Calculated properties

Compound  Space group  measured  Functional  Static permittivity
YWN3  C2/c, No. 15  -  HSE06  14.3
InGa2N3  Cc, No. 9  -  r²SCANh  10.7
NaLiBeF4  I-4, No. 82  -  r2SCAN  5.5
Be3FeO4  P-43m  -  r²SCAN+U, with HSE06's ε∞  11.1
Na2Sn2Br3Cl3  R3, No. 146  -  r²SCAN+rVV10  12.3
KAlTi7O16  Pm, No. 6  -  B3LYP  18.8
HfSnC6  P63mc, No. 186  -  r2SCAN  10.8
Bi8Zr3Ti5O28  P1, No. 1  -  r²SCANh  47.2
sodium niobate  Pc, No. 7  NaNbO3 (Pbcm): static permittivity = 209 (approximate value)  PBEsol  72.7
BaTiOF4  C2  -  r²SCANh  9.5
PbLaBi3Nb2O11Te  P21, No. 4  -  r2SCAN  99.3
GeO(SeO3)  Pnma, No. 62  -  r²SCAN+D4  9.1
chalcopyrite zinc germanium phosphide  I-42d, No. 122  static permittivity = 11.48 (chalcopyrite)  r²SCANh  11.4
PbZrO3  R3c  PbZrO3 (Pbam): static permittivity = 200 (ceramic, at 1 MHz)  r2SCAN  58.7
HgTi2O5  P-1  -  r²SCANh  20.3
sodium metavanadate  Amm2, No. 38  NaVO3 (α, C2/c): static permittivity = 17 (single crystal, along Z)  r²SCAN+U  25.1
KNa2AgAu2Se3  C2/m, No. 12  -  r²SCANh  7.1
Rb2MnZr3O2F12  Imm2, No. 44  -  PBEsol+U  17.8
Tl3InSb2Te2Se4  P2/m, No. 10  -  r2SCAN  120.6
Ge3SiS8  C2, No. 5  -  r²SCAN+rVV10  6.2
Gd9Ti6TaO28  P1, No. 1  -  r²SCAN, with HSE06's ε∞  86.6
KBaInMoO6  F-43m, No. 216  -  r2SCAN  25.4
AcAs  Fm-3m, No. 225  -  HSE06  38.1
ThZr2GeO8  Cm  -  r2SCAN  25.1